First-principles data

Formula, Space group, Theory, Calculated density [g/cm3], Average distance from each atom to its closest neighbor [Å], Lattice parameter a [Å], Unit-cell edge length b [Å], c-axis length [Å], Cell angle beta (conventional cell) [degrees]
Al3PSb2, Cm, r2SCAN, 3.760, 2.500, 18.22, 4.201, 8.428, 103.3